Simulation summary

Crystal; Symmetry; Functional; Result
Ti4Ni4SnGeSi2; Pm; DFT (PBEsol); "mean distance from Ge to its 9 nearest neighbours 2.529 Å; mean distance from Sn to its 9 nearest neighbours 2.628 Å"
Pd4Ni2Sn2Ge; Pm, No. 6; r2SCAN meta-GGA; "mean distance from Ge to its 9 nearest neighbours 2.548 Å; mean distance from Sn to its 9 nearest neighbours 2.687 Å"
Ti4Ni4SiGe3; Pm; DFT (PBE); "mean distance from Ge to its 9 nearest neighbours 2.538 Å; mean distance from Si to its 9 nearest neighbours 2.495 Å"